zinc-blende Si0.5Ge0.5(110) (11.8-Å-thick slab passivated with hydrogen) was studied in r²SCAN, where its surface energy relative to the bulk and H2 molecules equals 0.232 J/m².
hexagonal-diamond Ge(10-11) (7.8-Å-thick slab passivated with hydrogen) was studied in LDA (remark: doubtful: it includes the strain energy of another functional's geometry), where its surface energy relative to the bulk and H2 molecules equals 0.191 J/m².
Within MACE-MPA-0 (machine-learned potential), a (001)-oriented surface of open-framework Si (Si24) (Cmcm, No. 63) (12.7-Å-thick slab passivated with hydrogen) is found to have a surface energy relative to the bulk and H2 molecules of 0.090 J/m².
3C-SiC(110) (20.0-Å-thick slab passivated with hydrogen) was studied in PBEsol, where its surface energy relative to the bulk and H2 molecules equals -0.031 J/m².
Within PBE, the (110) surface of C (Fd-3m) (16.4 Å film, hydrogen-capped) is found to have a surface energy relative to the bulk and H2 molecules of -0.807 J/m².
Within PBEsol, ordered Si0.5Sn0.5(11-20) (P63mc, No. 186) (4.2-Å-thick slab passivated with hydrogen) is found to have a surface energy relative to the bulk and H2 molecules of 0.298 J/m².
ordered Sn0.5Ge0.5(0001) (P-6m2, No. 187) (7.2-Å-thick slab passivated with hydrogen) was studied in PBEsol (remark: doubtful: it includes the strain energy of another functional's geometry), where its surface energy relative to the bulk and H2 molecules equals 0.395 J/m².
Within LDA, ordered Ge0.75Si0.25(100) (P-4m2, No. 115) (13.9-Å-thick slab passivated with hydrogen) (remark: doubtful: it includes the strain energy of another functional's geometry) is found to have a surface energy relative to the bulk and H2 molecules of 0.150 J/m².
Within r²SCAN, Si3Ge2Sn(11-20) (P3m1, No. 156) (8.1-Å-thick slab passivated with hydrogen) (remark: doubtful: it includes the strain energy of another functional's geometry) is found to have a surface energy relative to the bulk and H2 molecules of 0.168 J/m².
Within SevenNet-0 (machine-learned potential), GeSi2(001) (C2/m, No. 12) (10.1-Å-thick slab passivated with hydrogen) is found to have a surface energy relative to the bulk and H2 molecules of 0.159 J/m².
Within PBE, SnSi2(11-20) (P3m1, No. 156) (6.2-Å-thick slab passivated with hydrogen) (remark: doubtful: it includes the strain energy of another functional's geometry) is found to have a surface energy relative to the bulk and H2 molecules of 0.064 J/m².
ordered Si0.5Ge0.25Sn0.25(11-20) (P3m1, No. 156) (6.1-Å-thick slab passivated with hydrogen) was studied in PBE (remark: doubtful: it includes the strain energy of another functional's geometry), where its surface energy relative to the bulk and H2 molecules equals 0.112 J/m².